Simulation summary

Task: estimate the r²SCAN+rVV10 result for ordered ZnTe₀.₅Se₀.₅ (P-4m2).
Answer: rms displacement along one axis at 298 K (Zn) 0.119 Å, rms displacement along one axis at 298 K (Te) 0.102 Å and rms displacement along one axis at 298 K (Se) 0.102 Å

Task: estimate the r²SCAN result for Pt2Sc2O7 (Fd-3m).
Answer: rms displacement along one axis at 298 K (Pt) 0.044 Å, rms displacement along one axis at 298 K (Sc) 0.070 Å and rms displacement along one axis at 298 K (O) 0.066 Å

Q: What does r²SCAN give for Y2Mo3O12 (Pba2)?
A: The rms displacement along one axis at 298 K (Y) is 0.082 Å, the rms displacement along one axis at 298 K (Mo) is 0.083 Å and the rms displacement along one axis at 298 K (O) is 0.128 Å.

Task: estimate the r²SCAN result for CuZn₂(AsO₄)₂ (P-1).
Answer: rms displacement along one axis at 298 K (Cu) 0.087 Å, rms displacement along one axis at 298 K (Zn) 0.092 Å, rms displacement along one axis at 298 K (As) 0.076 Å and rms displacement along one axis at 298 K (O) 0.098 Å

Task: estimate the r²SCAN result for Ba₃ZnTiWO₉ (P6₃mc).
Answer: rms displacement along one axis at 298 K (Ba) 0.087 Å, rms displacement along one axis at 298 K (Zn) 0.081 Å, rms displacement along one axis at 298 K (Ti) 0.070 Å, rms displacement along one axis at 298 K (W) 0.066 Å and rms displacement along one axis at 298 K (O) 0.094 Å

Task: estimate the r²SCAN result for Pr2Mn2O3Se2 (I4/mmm).
Answer: rms displacement along one axis at 298 K (Pr) 0.079 Å, rms displacement along one axis at 298 K (Mn) 0.125 Å, rms displacement along one axis at 298 K (O) 0.111 Å and rms displacement along one axis at 298 K (Se) 0.098 Å

Task: estimate the r²SCAN+rVV10 result for BaSbBr (P21/m).
Answer: rms displacement along one axis at 298 K (Ba) 0.104 Å, rms displacement along one axis at 298 K (Sb) 0.105 Å and rms displacement along one axis at 298 K (Br) 0.120 Å

Q: What does r²SCAN+U+rVV10 give for Rb2MnCl6 (Fm-3m)?
A: The rms displacement along one axis at 298 K (Rb) is 0.152 Å, the rms displacement along one axis at 298 K (Mn) is 0.117 Å and the rms displacement along one axis at 298 K (Cl) is 0.147 Å.

Q: What does r²SCAN+rVV10 give for ordered MgTe₀.₅S₀.₅ (R3m)?
A: The rms displacement along one axis at 298 K (Mg) is 0.128 Å, the rms displacement along one axis at 298 K (Te) is 0.124 Å and the rms displacement along one axis at 298 K (S) is 0.115 Å.

Q: What does r²SCAN give for BaFe₂Al₉ (P6/mmm)?
A: The rms displacement along one axis at 298 K (Ba) is 0.111 Å, the rms displacement along one axis at 298 K (Fe) is 0.067 Å and the rms displacement along one axis at 298 K (Al) is 0.087 Å.

Task: estimate the r²SCAN result for ScFeSi (Pnma).
Answer: rms displacement along one axis at 298 K (Sc) 0.072 Å, rms displacement along one axis at 298 K (Fe) 0.073 Å and rms displacement along one axis at 298 K (Si) 0.074 Å

Task: estimate the r²SCAN result for rock-salt TaC.
Answer: rms displacement along one axis at 298 K (Ta) 0.052 Å and rms displacement along one axis at 298 K (C) 0.056 Å

Task: estimate the r²SCAN result for Nd4O4Se3 (Amm2).
Answer: rms displacement along one axis at 298 K (Nd) 0.075 Å, rms displacement along one axis at 298 K (O) 0.083 Å and rms displacement along one axis at 298 K (Se) 0.102 Å

Task: estimate the r²SCAN result for CsCl-type LiAg (Pm-3m).
Answer: rms displacement along one axis at 298 K (Li) 0.174 Å and rms displacement along one axis at 298 K (Ag) 0.170 Å

Q: What does r²SCAN+U give for Cr₂(PO₄)I (P2₁/c)?
A: The rms displacement along one axis at 298 K (Cr) is 0.089 Å, the rms displacement along one axis at 298 K (P) is 0.067 Å, the rms displacement along one axis at 298 K (O) is 0.091 Å and the rms displacement along one axis at 298 K (I) is 0.114 Å.

Task: estimate the r²SCAN+U result for mariinskite (BeCr₂O₄).
Answer: rms displacement along one axis at 298 K (Be) 0.067 Å, rms displacement along one axis at 298 K (Cr) 0.051 Å and rms displacement along one axis at 298 K (O) 0.060 Å

Task: estimate the r²SCAN result for Ba₂YAlO₅ (P2₁/c).
Answer: rms displacement along one axis at 298 K (Ba) 0.092 Å, rms displacement along one axis at 298 K (Y) 0.069 Å, rms displacement along one axis at 298 K (Al) 0.067 Å and rms displacement along one axis at 298 K (O) 0.102 Å

Task: estimate the r²SCAN result for chalcopyrite CuBSe₂.
Answer: rms displacement along one axis at 298 K (Cu) 0.103 Å, rms displacement along one axis at 298 K (B) 0.082 Å and rms displacement along one axis at 298 K (Se) 0.074 Å

Q: What does r²SCAN+rVV10 give for TlAgThSe₃ (Cmcm)?
A: The rms displacement along one axis at 298 K (Tl) is 0.198 Å, the rms displacement along one axis at 298 K (Ag) is 0.140 Å, the rms displacement along one axis at 298 K (Th) is 0.097 Å and the rms displacement along one axis at 298 K (Se) is 0.111 Å.

Task: estimate the r²SCAN+rVV10 result for Rb₂(OH)Br (P2₁/m).
Answer: rms displacement along one axis at 298 K (Rb) 0.163 Å, rms displacement along one axis at 298 K (O) 0.166 Å, rms displacement along one axis at 298 K (H) 0.229 Å and rms displacement along one axis at 298 K (Br) 0.167 Å

Q: What does r²SCAN+U give for MgNi₂TeO₆ (P2₁/c)?
A: The rms displacement along one axis at 298 K (Mg) is 0.116 Å, the rms displacement along one axis at 298 K (Ni) is 0.071 Å, the rms displacement along one axis at 298 K (Te) is 0.051 Å and the rms displacement along one axis at 298 K (O) is 0.073 Å.

Q: What does r²SCAN give for YHf3N4 (P63/mmc)?
A: The rms displacement along one axis at 298 K (Y) is 0.052 Å, the rms displacement along one axis at 298 K (Hf) is 0.054 Å and the rms displacement along one axis at 298 K (N) is 0.061 Å.

Task: estimate the r²SCAN result for RhPSe (P2₁3).
Answer: rms displacement along one axis at 298 K (Rh) 0.052 Å, rms displacement along one axis at 298 K (P) 0.059 Å and rms displacement along one axis at 298 K (Se) 0.057 Å

Task: estimate the r²SCAN result for CaMg₂CrN₄ (Pmn2₁).
Answer: rms displacement along one axis at 298 K (Ca) 0.092 Å, rms displacement along one axis at 298 K (Mg) 0.084 Å, rms displacement along one axis at 298 K (Cr) 0.063 Å and rms displacement along one axis at 298 K (N) 0.086 Å

Q: What does r²SCAN+U give for ordered SrW₀.₅Mo₀.₅O₃ (P2₁/c)?
A: The rms displacement along one axis at 298 K (Sr) is 0.084 Å, the rms displacement along one axis at 298 K (W) is 0.052 Å, the rms displacement along one axis at 298 K (Mo) is 0.053 Å and the rms displacement along one axis at 298 K (O) is 0.087 Å.

Q: What does r²SCAN give for D024 ZrPd3 (P63/mmc)?
A: The rms displacement along one axis at 298 K (Zr) is 0.068 Å and the rms displacement along one axis at 298 K (Pd) is 0.069 Å.

Task: estimate the r²SCAN+rVV10 result for HgTe (P3221).
Answer: rms displacement along one axis at 298 K (Hg) 0.185 Å and rms displacement along one axis at 298 K (Te) 0.126 Å

Task: estimate the r²SCAN result for Be3N2 (Ia-3).
Answer: rms displacement along one axis at 298 K (Be) 0.065 Å and rms displacement along one axis at 298 K (N) 0.053 Å

Task: estimate the r²SCAN+rVV10 result for anti-Th3P4-type La₄Sb₃.
Answer: rms displacement along one axis at 298 K (La) 0.101 Å and rms displacement along one axis at 298 K (Sb) 0.097 Å

Task: estimate the r²SCAN+rVV10 result for Y2SeS2 (Immm).
Answer: rms displacement along one axis at 298 K (Y) 0.088 Å, rms displacement along one axis at 298 K (Se) 0.131 Å and rms displacement along one axis at 298 K (S) 0.092 Å

Task: estimate the r²SCAN+rVV10 result for Mg2TeSe (R3m).
Answer: rms displacement along one axis at 298 K (Mg) 0.134 Å, rms displacement along one axis at 298 K (Te) 0.127 Å and rms displacement along one axis at 298 K (Se) 0.121 Å

Q: What does r²SCAN give for X2-Sc₂SiO₅ (C2/c)?
A: The rms displacement along one axis at 298 K (Sc) is 0.070 Å, the rms displacement along one axis at 298 K (Si) is 0.060 Å and the rms displacement along one axis at 298 K (O) is 0.084 Å.